Calculated properties

With DFT (PBEsol), we obtain for substitutional C paired with substitutional S in Ge (at the measured lattice, charge 0, C3v symmetry, local vibrational mode: the highest of 2, 2-fold degenerate) a harmonic wavenumber (64-site cell, one k-point) of 678 cm-1.